First-principles data

Task: estimate the r²SCAN+rVV10 result for SrPtAs (P63/mmc).
Answer: enthalpy of formation -1.13 eV atom⁻¹

Task: estimate the Boltzmann equation in r²SCAN+rVV10 result for Cu2AlS3 (copper aluminum sulfide) (Cc, #9).
Answer: mean phonon Γ/ω (r2SCAN+vdW, 300 K) 2.0 %

Q: What does r²SCAN give for TiKPSe5 (C2/m, #12)?
A: The shear modulus G is 7 GPa and the modulus of elasticity in tension is 18 GPa.

Task: estimate the r²SCAN+U result for MnBaP2O7 (P2_1/c, #14).
Answer: computed VBM–CBM gap 4.41 eV